Simulation summary

According to PET-OMat-S (machine-learned potential), AgZn$_2$AlTe$_4$ (space group I$\bar{4}$2m, no. 121) has an elastic constant C44 of 24.74 GPa, a Poisson's ratio (Hill average) of 0.309, a longitudinal speed of sound in a polycrystal of 3.547 km/s, a transverse speed of sound in a polycrystal of 1.865 km/s and an elastic Debye temperature of 198.8 K.
According to PET-OMat-S (machine-learned potential), TiSnS$_2$Te$_2$ (space group C2, no. 5) (remark: without LO-TO splitting) has a highest zone-center phonon of 424 cm-1.
According to PBEsol, Hf2Nb2C3N (space group Pmmm) has a formation energy of -1.05 eV/atom.
According to HSE06, BaAu$_2$SiTe$_3$Se (space group P1, no. 1) has a longest distance from Te to its first shell of neighbours of 2.606 Å.